SiSn [I$\bar{4}$], biaxial ε$_{∥}$ = +0.8%, (001) plane by HSE => calculated smallest valence-to-conduction band gap at the same k-point 1.405 eV, E(ε) − E(0) 1.240 meV per atom, mean in-plane stress σ$_{∥}$ (positive = tensile) 0.909 GPa
SrLaGa$_{8}$ [C2/m] by GGA-PBEsol => DOS within ~0.2 eV of E$_{F}$ 0.304 states/eV per atom